Calculated properties

We ran RPBE//rev-vdW-DF2 on the H-elimination step cyclo[CCCH<sub>2</sub>CH<sub>2</sub>CCHCH<sub>2</sub>CH]* → cyclo[CCCH<sub>2</sub>CHCCHCH<sub>2</sub>CH]* + H* on an Ir(111) slab and found that its activation barrier from the adsorbed reactant is 0.83 eV.
When Mo at the Σ11 (113)[1-10] symmetric tilt grain boundary in fcc Rh (most stable site, one solute atom per 0.84 nm²) is calculated with DFT-r2SCAN, the shortest Mo-Rh distance from the solute is 2.49 Å, the Bader charge of the Mo solute is 1.08 e and the Voronoi volume of the Mo solute is 13.8 Å³.
We ran ωB97M-V//ωB97X-D3(BJ) on ReBr<sub>3</sub> → ReBr<sub>2</sub> + Br (gas phase) (remark: not checked against measurements) and found that its bond dissociation energy at 0 K is 2.66 eV.
We ran transition-state theory on PBE0-D3(BJ) on the gas-phase reaction AlMe2(O2CH) → AlHMe2 + CO2 (remark: not checked against measurements; the saddle lies below the separated products) and found that its log10 of the high-pressure rate constant in s⁻¹ (200 °C) is -6.2, its log10 of the high-pressure rate constant in s⁻¹ (300 °C) is -2.7 and its log10 of the high-pressure rate constant in s⁻¹ (400 °C) is -0.2.
When the reaction H* + H* → H2(g) (recombinative desorption) at the two atoms of the upper terrace's last dimer (Si-H and Ge-H) on otherwise clean Si(001)-2×1 with rebonded SB steps (4.73 nm² cell) is calculated with HSE06-D3(BJ)//r2SCAN+rVV10 (remark: r2SCAN+rVV10 missed its lab check on barriers; a structure isn't fully relaxed; its electronic state is in doubt; the steps were kept buckled, though a level form with spins is lower in some methods), the reverse barrier (from the adsorbed products) is 0.46 eV.
We ran LAK on r2SCAN geometries on a Ga atom (bonded to 4 O; 3.21 Å from the defect) at an O vacancy holding one H (charge -1; as H on metal; the missing O was bonded to 3 Ga; nearest metals Ga at 1.6 Å, Ga at 1.9 Å, Ga at 2.4 Å, Ga at 3.2 Å and Ga at 3.5 Å) in a-Ga<sub>2</sub>O<sub>3</sub> (remark: such values missed their lab check; a learned potential made the glass; metals trap two of the electrons, and in HSE06 such forms are almost never as stable as charge +1) and found that its quadrupole coupling C_Q of ⁷¹Ga is 10.5 MHz.
We ran rev-vdW-DF2 on an R-type H-MoTe<sub>2</sub> homobilayer undergoing interlayer translation from AbA BcB to AbA CaC registry (out-of-plane pressure of 2 GPa, stacking labeled bottom to top, anions in uppercase) (remark: not checked against measurements; sensitive to the choice of valence shells) and found that its energy of a shear domain wall (Frenkel-Kontorova model) is 1.240 eV/nm, its energy of a tensile domain wall (Frenkel-Kontorova model) is 1.988 eV/nm and its width of a tensile domain wall (Frenkel-Kontorova model) is 3.83 nm.
We ran DFT-r2SCAN on an O atom (neighbours Ga at 1.80 Å (which has 4 O), Ga at 1.89 Å (3 O), Zn at 1.95 Å (4 O); 2.62 Å from the defect) at an O vacancy (charge +1; the missing O was bonded to 3 Ga; nearest metals Ga at 1.7 Å, Ga at 2.4 Å, Zn at 3.3 Å, Zn at 3.4 Å and Ga at 3.5 Å) in amorphous gallium-zinc oxide (2:1 Ga:Zn) (remark: not checked against measurements; a learned potential made the glass; this form is never the stable one in HSE06) and found that its isotropic ¹⁷O hyperfine coupling is -62.6 MHz, its principal ¹⁷O hyperfine value (smallest in size) is -48.6 MHz, its principal ¹⁷O hyperfine value (middle in size) is -49.2 MHz and its principal ¹⁷O hyperfine value (largest in size) is -89.9 MHz.
We ran DFT-HSE06 on Ta on Ge's site in diamond-cubic Ge [Fd-3m] (in its lowest form at each charge) and found that its relaxation volume (charge -1, Fermi level at the valence band top) is 10.1 Å³, its relaxation volume (charge -1, Fermi level at the conduction band bottom) is 2.0 Å³, its slope of the formation energy with tensile biaxial strain in the (001) plane (charge -1, Fermi level at the valence band top) is -60 meV/% and its slope of the formation energy with tensile strain under uniaxial stress along [110] (charge -1, Fermi level at the valence band top) is -29 meV/%.
We ran r2SCAN with HSE06 band edges on an Y<sub>B</sub> center in zinc-blende BP [F-43m] (remark: such peaks were too low in GaN) and found that its emission peak if radiative (electron capture at charge +1) is 0.85 eV.
We ran DFT-r2SCAN on an O atom (bonded to 2 In and 2 Zn; 2.74 Å from the defect) at an O vacancy (charge +2; the missing O was bonded to 1 In, 1 Ga and 2 Zn; nearest metals Zn at 2.0 Å, Ga at 2.1 Å, In at 2.3 Å, Zn at 2.8 Å and Zn at 3.0 Å) in amorphous indium gallium zinc oxide with an atomic ratio of In:Ga:Zn = 5:1:6 (remark: such values missed their lab check; a learned potential made the glass) and found that its quadrupole coupling C_Q of ¹⁷O is 3.54 MHz and its field-gradient asymmetry η is 0.15.
When an In atom (bonded to 5 O at 2.06 to 2.15 Å) in amorphous indium gallium zinc oxide with an atomic ratio of In:Ga:Zn = 2:2:1 (sample 5, generated by quenching, no defect introduced) is calculated with DFT-r2SCAN (remark: such values missed their lab check, which had only other elements; a learned potential made the glass), the quadrupole coupling C_Q of ¹¹⁵In is 163 MHz and the field-gradient asymmetry η is 0.58.